DFT results

crystal	symmetry	case	functional	remark	result
In4Al2NAs5	P3m1	at 3 GPa	GGA-PBEsol	-	calculated band gap 0.00 eV
cubic BaSrNiVO6	#216	-	AM05	-	electronic density of states near the Fermi level (within about 0.2 eV) 0.206 states/eV per atom; spin polarisation near the Fermi level 43.70 %; maximum local spin moment 0.693 μB
monoclinic Sn2Si2SbPAs2	#5	-	HSE06 hybrid DFT	-	calculated band gap 0.00 eV
tetragonal Au5Al	#123	+0.8% biaxial strain in the (001) plane	EAM (force field)	-	volume per atom 17.4 A^3/atom
orthorhombic Hf3NbO8	#65	-	rMS-RPBEl	doubtful: a missing or small moment may come from starting with too little spin, or none	electronic density of states near the Fermi level (within about 0.4 eV) 0.406 states/eV per atom
monoclinic Fe9Ge	#12	no spin	r2SCAN meta-GGA	-	calculated band gap 0.00 eV
triclinic Y3LuS4Te2	#2	P-1 order with 36% unlike pairs	r2SCANh	doubtful: it includes the strain energy of another functional's geometry	energy relative to the C2 ordering -0.061 meV/atom
orthorhombic Sc2BiSe	#59	-	r2SCAN meta-GGA	-	elastic Debye temperature θ_D 295.4 K
orthorhombic SrPbPBr	#25	-	HISS	-	strong-absorption edge at α = 10 × 10⁴ cm⁻¹ 2.273 eV; 589 nm reflectivity 25.20 %; n(589 nm) 3.011; optical constant k at λ = 589 nm 0.115; n(193 nm) 1.219; optical constant k at λ = 193 nm 1.244
hexagonal Fe6GaGe	#187	-	r2SCAN meta-GGA	-	electronic density of states near the Fermi level (within about 0.2 eV) 0.540 states/eV per atom; spin polarisation near the Fermi level -27.81 %; maximum local spin moment 2.623 μB
tetragonal NiAl4	#87	-	HSE06 hybrid DFT	-	volume per atom 14.5 A^3/atom
tetragonal Mn8Sn	#139	+2% uniaxial strain along [001], other dimensions held	r2SCAN meta-GGA	-	nearest-neighbor distance averaged over all atoms 2.321 Å; shortest Mn–X distance (X in the first shell) 2.274 Å; d_max from Mn to its first coordination shell 2.846 Å
MgScHf	I4mm	-	MS2	-	volume per atom 22.6 A^3/atom
rhombohedral Pb7SSe5Te	#160	-	GGA-PBEsol	doubtful: the gap is so narrow that the bands may be inverted	hole effective mass (harmonic mean over directions) 0.102 m_e
TaV2WTe8	Imm2	-	rVV10	-	volume per atom 26.9 A^3/atom
trigonal K2SnF6	#164	-	r2SCAN meta-GGA	-	volume per atom 15.2 A^3/atom